- orthorhombic V2MoO8 (Cmm2), -0.75% uniaxial strain along [010]: HSE calculated minimum direct band gap 2.690 eV